ScAsO3 (R3m) was studied in MACE-MPA-0 (machine-learned potential), where its Hill shear modulus equals 33.81 GPa, its aggregate Young's modulus Y (VRH) equals 89.07 GPa, its c<sub>11</sub> equals 172.1 GPa, its c<sub>12</sub> equals 87.16 GPa, its c<sub>13</sub> equals 43.53 GPa and its c<sub>33</sub> equals 93.08 GPa.
Within SevenNet-0 (machine-learned potential), AlRuCrHf (No. 216) is found to have a Hill shear modulus of 40.46 GPa, an aggregate Young's modulus Y (VRH) of 113.1 GPa, a c<sub>11</sub> of 224.8 GPa, a c<sub>12</sub> of 163.1 GPa, a c<sub>44</sub> of 48.52 GPa and a polycrystalline Poisson's ratio ν (Hill average) of 0.397.
CoMnC<sub>2</sub> (No. 6) was studied in PET-OMat-S (machine-learned potential), where its Hill shear modulus equals 57.34 GPa, its aggregate Young's modulus Y (VRH) equals 157.1 GPa, its polycrystalline Poisson's ratio ν (Hill average) equals 0.370, its aggregate compressional wave velocity V<sub>P</sub> equals 6.331 km s⁻¹, its isotropic aggregate V<sub>S</sub> equals 2.878 km s⁻¹ and its Debye temperature Θ<sub>D</sub> from the average sound velocity equals 477.7 K.
Ni<sub>7</sub>Ta (No. 139) was studied in PET-OMat-S (machine-learned potential), where its Hill shear modulus equals 85.01 GPa, its aggregate Young's modulus Y (VRH) equals 224.1 GPa, its c<sub>11</sub> equals 284.4 GPa, its c<sub>12</sub> equals 167.6 GPa, its c<sub>13</sub> equals 171.7 GPa and its c<sub>33</sub> equals 257.1 GPa.